Computed values

KNbO3 (Amm2), Re substituting for Nb, 1 in 6
functional: PBEsol
substitution energy: 4.2 eV

cubic Laves phase Fe2Yb (Fd-3m, cubic), neutral missing ytterbium atom (v(Yb)), 24-atom cell, Yb-rich
functional: HSE06
remark: doubtful: it includes the strain energy of another functional's geometry
formation energy: -0.2 eV

B2 ZnRh(110) surface, 18.9 Å film
functional: r2SCAN
work function: 4.8 eV

ZnSr2GeN(010) surface (P21/m, monoclinic), 9.4 Å film
functional: HSE06
remark: doubtful: it includes the strain energy of another functional's geometry
surface energy: 0.9 J/m2

Zn5Cd3O8 (P3m1, trigonal), aluminum at the zinc position (Al(Zn)) (site 5 of 5), 1 in 15
functional: r2SCAN
lattice constant a: 3.335 Å
lattice constant c: 22.06 Å
mean distance from the doped site to its 4 nearest neighbours: 1.808 Å
change in volume per atom: -0.566 %

CrMo4Nb(101) surface (P4/mmm, tetragonal), 11.8 Å film
functional: r2SCAN
mean distance to the nearest neighbour: 2.598 Å
distance between the film's outermost nuclei: 10.53 Å
shortest distance between two atoms: 2.390 Å

Pt2Ta (I4/mmm, tetragonal)
functional: HSE06
computed band gap: 0.0 eV

Sn8Cu3Au5 (P3m1, trigonal), lead at the tin position (Pb(Sn)) (site 6 of 8), 1 in 24
functional: r2SCAN
lattice constant a: 4.291 Å
lattice constant c: 21.43 Å
mean distance from the doped site to its 6 nearest neighbours: 2.873 Å
change in volume per atom: 0.403 %

HfSc2Ca3As6(010) surface (C2/m, monoclinic), 11.8 Å film
functional: r2SCAN+SOC
ionization energy: 4.2 eV

Hf2TiTe6 (P-3m1), I substituting for Te (site 1 of 3), 1 in 24
functional: r2SCAN
density of states within about 0.4 eV of the Fermi level: 0.360 states/eV per atom

Rh2In3 (P-3m1), (0001) surface, 16.4 Å film
functional: r2SCAN
mean distance to the nearest neighbour: 2.725 Å
distance between the film's outermost nuclei: 14.81 Å
shortest distance between two atoms: 2.714 Å

NaFrS (Cmcm, orthorhombic)
functional: PET-MAD-S 1.6+D3(BJ) (machine-learned potential)
volume: 35 Å³/atom